Simulation summary

PBEsol ΔSCF on HSE06 geometries run on atomistic model 3 of SiO₂ on the (001) surface of silicon, Si atom (bonded to 3 O at 1.61 to 1.65 Å and 1 Si at 2.53 Å; 1.3 Å from the defect's centre; 5.6 Å into the amorphous SiO2 from the other interface) at an O vacancy (charge 0; 5.6 Å into the amorphous SiO2 from the interface) in a stack (remark: atoms' shifts narrowly missed their lab check; one small model of the interface; the frozen core made Si's shifts 12% too large in test molecules) finished: Si 2p chemical shift relative to the same atom in the absence of the defect = -0.62 eV, initial-state Si 2p binding energy shift relative to the same atom in the defect-free structure = -0.01 eV, final-state contribution to the Si 2p core-level shift relative to the same atom without the defect = -0.61 eV
DFT-HSE06 run on AlN, B–O complex (BAl–ON), charge 0, spin 1/2, about Cs symmetry, nucleus: Al with 4 N at 1.88 to 1.93 Å and 1 B at 2.46 Å, 2.46 Å from the atom with the most spin, mean of 2 alike (remark: the isotropic part lacks core polarization) finished: a_iso(²⁷Al) = -11.1 MHz, ²⁷Al anisotropic hyperfine constant b (A∥ = a + 2b) = 5.74 MHz
r2SCAN on r2SCAN+rVV10 geometries run on bare (0001) face of beta-Si₃N₄, Mo atom (in C5MoO5; bonded to 5 C, and to N and Si of the surface) of reacted Mo(CO)6 (split into C5MoO5 (on N and Si) and CO (on N and Si)), adsorbed at an areal density of 0.67/nm² (remark: the surface is metastable, as it has a lower form; other products may be lower) finished: ground-state q_Bader(Mo) = 1.31 e, Bader atomic charge q(Mo) in the core-hole final state, hole charge counted = 0.92 e, screening electrons gained by the adsorbate with the core hole (Bader count, which overstates charge transfer) = 0.58
ωB97M-V/C-PCM//B3LYP-D4 run on the aqueous cleavage of the Si-N bond of Si(OH)F2-NHSiH3 (a cluster model of silicon nitride) by two HF, 3 further explicit waters, etchant at 1 mol/L, its parts already together, associative path (remark: this method missed its lab check; ωB97M-V's Si-N barriers are far below those from measured etch rates) finished: maximum Gibbs energy rise from the reactants or any minimum to a later transition state at 25 °C = 49.9 kJ mol⁻¹, log10(k_Eyring/s⁻¹) per bond at 25 °C with 1 mol/L pre-associated etchant = 4.1
DD-r2SCAN run on beta-Ga₂O₃ [C2/m, No. 12], Na at the Ga position (NaGa), 6-fold O-coordinated Ga site, mean distance 2.00 Å, total magnetic moment 0 μB for q = 0 and 1 μB for q = -1 (remark: a lower electronic state was found; one vibration describes it poorly; from an extrapolated curve; such values missed their lab check) finished: Huang–Rhys factor on the q = -1 potential energy surface, starting from the q = 0 structure = 120
r2SCAN with HSE06 band edges run on zinc-blende CdS, interstitial K (Kᵢ), each chemical potential set to the energy per atom of the pure element (remark: a lower state may be missing; not checked against measurements) finished: defect formation energy at mid-gap = -0.20 eV, ground-state defect charge for EF − EV = Eg/2 = 1 e
optB88-vdW//rev-vdW-DF2 run on N adatom on the Ru(0001) surface with an initial CH₂CHCH₂ areal density of 2.9 nm⁻², slab area 1.02 × 10⁻¹⁴ cm² per cell (remark: the same calculation in rev-vdW-DF2 missed its lab check on clean surfaces) finished: ΔE_form (ref. NH₃(g) and H₂(g)) = -0.33 eV, ΔE_ads relative to the clean surface (positive = weaker adsorption) = 0.04 eV
r2SCAN+rVV10 run on barium-doped tetragonal Hf₀.₂₅Zr₀.₇₅O₂ (space group P42/nmc) with Ba on 3.12% of its cation sites and compensating vacancies on 1.56% of its O sites, stress-free, Zr₂₄Hf₇BaO₆₃ SQS supercell, one configuration (remark: not checked against measurements; the tetragonal cell is distorted, and is tetragonal only on average) finished: Hill-averaged bulk modulus = 158 GPa, modulus of rigidity (Hill average) = 49 GPa
HSE06 on r2SCAN geometries run on hexagonal Si [P6₃/mmc, No. 194], hexagonal-diamond structure, in tension along [10-10], other stresses relaxed (remark: the same calculation in r2SCAN missed its lab check) finished: ideal tensile strength (ITS) estimate at the critical strain from r2SCAN = 24.1 GPa
HSE06 ΔSCF on r2SCAN+rVV10 geometries run on Si₀.₅Ge₀.₅(100) surface with OH bound to the Si atom and H to the Ge atom of each dimer, on alternating sides of the row, C atom (in C2H5; bonded to 3 H and C) of reacted ZnEt2 (split into C2H5Zn (on Ge and O) and C2H5 (on Si)), adsorbed at an areal density of 0.82/nm² (remark: not checked against measurements; one random arrangement of the alloy; other products may be lower) finished: C 1s chemical shift with respect to C bonded to 3 H and C in diethylzinc vapor = -1.29 eV
DFT-r2SCAN run on amorphous 1:3:2 indium-gallium-zinc oxide, O atom (bonded to 1 In, 2 Ga and 1 Zn; 2.82 Å from the defect) at interstitial H (charge -1; as a hydroxyl; nearest metals Ga at 2.3 Å, Zn at 2.5 Å, Zn at 3.0 Å, In at 3.2 Å and Zn at 3.4 Å) (remark: not checked against measurements; a learned potential made the glass; metals trap two of the electrons, and in HSE06 such forms are almost never as stable as charge +1; without the cell's charged background, about 0.2 eV higher per unit of positive charge; with the core hole its sign may differ) finished: O 1s XPS binding energy shift (initial-state approximation) referenced to the mean of all O sites in the defect-free film = -0.22 eV, initial-state O 1s core-level shift (CLS) from the same atom's binding energy in the pristine structure = -0.51 eV
BEEF-vdW on rescaled rev-vdW-DF2 geometries run on inward diffusion of H at the Si-terminated C49-TiSi2(021) surface, axes a < c < b, the most weakly bound atom of an adsorbed layer of 9.8 H atoms/nm² (8 per cell), with the others left on the surface, from its most stable site on the surface to that up to 2.37 Å deep (remark: not checked against measurements; the real surface would probably be partly covered by its own adatoms) finished: overall classical barrier height (ZPE excluded) = 1.18 eV
PBEsol on rescaled r2SCAN geometries run on tetragonal Al₃Ti [I4/mmm, No. 139], Ar bound to the Al vacancy, lowest in energy of the symmetry-distinct Al sites (remark: not checked against measurements; the lowest interstitial has a host atom off its site, which may take a high barrier to reach; in the undisturbed crystal it would dissolve less, bind to vacancies much more strongly and perhaps move faster) finished: base-10 logarithm of the number of vacancies per host atom needed to bind half of the argon atoms at 100 °C = -64.8, base-10 logarithm of the number of vacancies per host atom needed to bind half of the argon atoms at 400 °C = -35.9, base-10 logarithm of the number of vacancies per host atom needed to bind half of the argon atoms at 800 °C = -22.4
PBEsol on r2SCAN geometries run on tetragonal NTi₂ [P4₂/mnm, No. 136], vacancy-mediated migration of Sc, on the Ti sublattice, in a pair with one Ti vacancy (remark: not checked against measurements; activation energies built on it missed their lab check) finished: migration energy for three-dimensional diffusion = 2.36 eV, highest transition-state energy among the impurity hops, referenced to the ground-state impurity–vacancy complex = 1.63 eV
LAK on r2SCAN geometries run on amorphous InGaO_x (In/Ga = 3/1), In atom (neighbours O at 2.07, 2.13, 2.15, 2.21, 2.27 and 2.43 Å; nearest metal Ga at 2.94 Å; 4.46 Å from the defect) at an O vacancy with one H 3.4 Å away (charge 0; as H on metal; the missing O was bonded to 2 In and 1 Ga; the metals nearest to the vacant site are In at 2.0 Å, In at 2.1 Å, In at 3.4 Å, In at 3.5 Å and In at 3.7 Å) (remark: a learned potential made the glass; this form is never the stable one in HSE06) finished: Ns↑ − Ns↓ in the atom's PAW sphere = 0.001 electrons, p component of the local spin magnetization in the PAW sphere = 0.000 electrons, nd↑ − nd↓ in the atom's PAW sphere = 0.001 electrons
LAK on r2SCAN geometries run on amorphous InZnO_x (In/Zn = 1/1), O atom (bonded to 2 In and 1 Zn; 2.74 Å from the defect) at an O vacancy holding one H (charge +1; as H on metal; the missing O was bonded to 2 In and 2 Zn; nearest metals Zn at 1.9 Å, In at 2.1 Å, Zn at 2.6 Å, In at 3.0 Å and In at 3.6 Å) (remark: such values missed their lab check; a learned potential made the glass) finished: ¹⁷O C_Q = 3.08 MHz